Computed values

r²SCAN predicts that substitutional Ge on the Cu sublattice at the (211) twin boundary in θ-CuAl2 (solute swapped for a Cu atom 0.5 Å from the plane of the boundary, one per 0.74 nm² of boundary area) (remark: not checked against measurements) has an E_seg vs. substitutional solute in bulk CuAl2 (E_seg < 0: segregation favored) of -0.10 eV.

r²SCAN predicts that S on an Al site at the Al-terminated θ-CuAl2(001)/N-terminated WC-type TaN(0001) coincidence interface (1.08 nm² of interface per solute atom, surface cell ratio 3:15, relative rotation 15°, residual TaN strain 0.1% / -3.7%) (remark: not checked against measurements; an idealized interface, with no sites tried inside the TaN; the solute relaxes over 1 Å off that site) has a segregation energy at the most stable site, relative to a substitutional site in bulk CuAl2 (negative = favorable segregation) of -1.23 eV.

r²SCAN gives Mn substituting for Al at the coincidence interface of Al-terminated θ-CuAl2(001) with Ti(0001) (solute on the most open Al site, interfacial coverage 1 atom / 1.08 nm², surface cells matched 3:15, rotation 15°, Ti strained 0.1% and -3.6%) (remark: not checked against measurements; an idealized interface, with no sites tried inside the Ti; the partner has distorted; the host has moments that may be an artifact; the interface was relaxed in a higher electronic state) an E_seg vs. substitutional solute in bulk CuAl2 (E_seg < 0: segregation favored) of 0.23 eV.

RPBE+D4 predicts that Co substituting for Al at the coincidence interface of Al-terminated θ-CuAl2(001) with two sheets of graphene (interfacial area of 1.08 nm² per solute, 3:20 surface-cell matching, rotated 15°, strains of 3.5% and -0.4% applied to the graphene) (remark: not checked against measurements; an idealized interface, with no sites tried inside the graphene; its dispersion energy is unsure; its electronic state is unsure) has a segregation energy at the most stable site, relative to a substitutional site in bulk CuAl2 (negative = favorable segregation) of -0.14 eV.